## clean MgO(100), O atom (bonded to C, and to Mg of the surface; one of 2 alike) of intact adsorbed Mo(CO)6, adsorbed at a surface density of 0.71 × 10¹⁴ per cm²
r2SCAN+rVV10 results
remark: a bond of the surface opens
O–C bond length: 1.16 angstrom
bond length between adsorbate O and surface Mg: 2.35 angstrom
height above the topmost non-hydrogen atom of the adsorbate-free surface: 2.3 angstrom